{"formula": "AgAu2TeSe3I", "sg": "Cm", "case": "+3% uniaxial strain along [001], other dimensions held", "xc": "PBEsol", "E(ε) − E(0) [meV per atom]": 2.196, "axial stress under uniaxial loading (tensile positive) [GPa]": 0.868}
{"formula": "Ba2ZrTiO6", "sg": "Fm-3m", "case": "+1.5% uniaxial strain along [111], other dimensions held", "xc": "MACE-MPA-0 (machine-learned potential)", "E(ε) − E(0) [meV per atom]": 2.673, "axial stress under uniaxial loading (tensile positive) [GPa]": 3.962}
{"formula": "Se", "sg": "P3121", "case": "+2.25% shear strain between [11-20] and [0001]", "xc": "rev-vdW-DF2", "E(ε) − E(0) [meV per atom]": 1.342, "τ [GPa]": 0.763}
{"formula": "NbRhGe", "sg": "F-43m", "case": "+1.5% uniaxial strain along [110], other dimensions held", "xc": "r2SCAN", "E(ε) − E(0) [meV per atom]": 3.452, "axial stress under uniaxial loading (tensile positive) [GPa]": 4.417}
{"formula": "YCu2Al3", "sg": "P6/mmm", "case": "+1.5% shear strain between [0001] and [11-20]", "xc": "MACE-MPA-0 (machine-learned potential)", "E(ε) − E(0) [meV per atom]": 0.887, "τ [GPa]": 1.129}
{"formula": "Y5InN6", "sg": "P2/m", "case": "+0.8% biaxial strain in the (010) plane", "xc": "r2SCAN", "E(ε) − E(0) [meV per atom]": 2.067, "avg. in-plane stress (+ = tension) [GPa]": 2.847}
{"formula": "MgLa2Y", "sg": "P4mm", "case": "-1.6% biaxial strain in the (001) plane", "xc": "MACE-MPA-0 (machine-learned potential)", "E(ε) − E(0) [meV per atom]": 1.132, "avg. in-plane stress (+ = tension) [GPa]": -0.335}
{"formula": "MgY3N", "sg": "Pm-3m", "case": "+3% biaxial strain in the (001) plane", "xc": "WC", "E(ε) − E(0) [meV per atom]": 16.74, "avg. in-plane stress (+ = tension) [GPa]": 3.718}
{"formula": "Na3LiSr2O4", "sg": "Cm", "case": "-1% biaxial strain in the (100) plane", "xc": "PBEsol", "E(ε) − E(0) [meV per atom]": 1.204, "avg. in-plane stress (+ = tension) [GPa]": -1.351}
{"formula": "chalcopyrite copper indium sulfide", "sg": "I-42d", "case": "+1.5% biaxial strain in the (001) plane", "xc": "vdW-DF-cx", "E(ε) − E(0) [meV per atom]": 2.602, "avg. in-plane stress (+ = tension) [GPa]": 0.998}
{"formula": "Mg2CdZn2O5", "sg": "R-3m", "case": "+1.5% uniaxial strain along [1-100], other dimensions held", "xc": "PBEsol", "E(ε) − E(0) [meV per atom]": 1.735, "axial stress under uniaxial loading (tensile positive) [GPa]": 3.941}
{"formula": "skippenite (Bi2Se2Te)", "case": "-1.5% biaxial strain in the (0001) plane", "xc": "rVV10", "E(ε) − E(0) [meV per atom]": 3.219, "avg. in-plane stress (+ = tension) [GPa]": -1.090}
{"formula": "CdZnTe2", "sg": "R3m", "case": "+6.75% shear strain between [1-100] and [0001]", "xc": "PBEsol", "E(ε) − E(0) [meV per atom]": 6.725, "τ [GPa]": 1.011}
{"formula": "BeCd2ZnTe4", "sg": "R3m", "case": "+3% biaxial strain in the (0001) plane", "xc": "r2SCAN", "E(ε) − E(0) [meV per atom]": 13.19, "avg. in-plane stress (+ = tension) [GPa]": 2.231}
{"formula": "Hf2ScN", "sg": "P6_3/mmc", "case": "-2.4% uniaxial strain along [11-20]", "xc": "PET-OMAD-S (machine-learned potential)", "E(ε) − E(0) [meV per atom]": 6.160, "axial stress under uniaxial loading (tensile positive) [GPa]": -4.878}
{"formula": "potassium hydrosulfide", "sg": "P2_1/m", "case": "+2.4% biaxial strain in the (001) plane", "xc": "LDA", "remark": "doubtful: it relaxed to a cell whose proportions differ from the given one's by over 8%", "E(ε) − E(0) [meV per atom]": 3.579, "avg. in-plane stress (+ = tension) [GPa]": 1.087}
{"formula": "HfMoSi2C4", "sg": "P3m1", "case": "+2% biaxial strain in the (0001) plane, other dimensions held", "xc": "HSE03", "E(ε) − E(0) [meV per atom]": 14.14, "avg. in-plane stress (+ = tension) [GPa]": 8.849}
{"formula": "zinc blende SiGe", "case": "+0.5% uniaxial strain along [110]", "xc": "MACE-MPA-0 (machine-learned potential)", "E(ε) − E(0) [meV per atom]": 0.190, "axial stress under uniaxial loading (tensile positive) [GPa]": 0.560}
{"formula": "Ba4Ge3O10", "sg": "I4/mmm", "case": "+1.5% uniaxial strain along [110], other dimensions held", "xc": "PBEsol", "E(ε) − E(0) [meV per atom]": 2.474, "axial stress under uniaxial loading (tensile positive) [GPa]": 3.981}
{"formula": "MoPd4", "sg": "I4/m", "case": "+3% biaxial strain in the (001) plane", "xc": "MEAM (force field)", "E(ε) − E(0) [meV per atom]": 11.71, "avg. in-plane stress (+ = tension) [GPa]": 3.872}
{"formula": "CaAlGa3O7", "sg": "P1", "case": "+1% uniaxial strain along [010]", "xc": "r2SCAN", "E(ε) − E(0) [meV per atom]": 0.272, "axial stress under uniaxial loading (tensile positive) [GPa]": 0.722}
{"formula": "Mn3ZnC", "sg": "Pm-3m", "case": "+1.2% biaxial strain in the (110) plane", "xc": "MACE-MPA-0 (machine-learned potential)", "E(ε) − E(0) [meV per atom]": 2.972, "avg. in-plane stress (+ = tension) [GPa]": 3.401}
{"formula": "Th2N2Se", "sg": "P-3m1", "case": "-2% uniaxial strain along [1-100]", "xc": "PBEsol", "E(ε) − E(0) [meV per atom]": 3.661, "axial stress under uniaxial loading (tensile positive) [GPa]": -2.877}
{"formula": "Sr3PbSe4", "sg": "P4/mmm", "case": "+1% biaxial strain in the (001) plane", "xc": "r²SCAN+rVV10", "E(ε) − E(0) [meV per atom]": 2.291, "avg. in-plane stress (+ = tension) [GPa]": 1.191}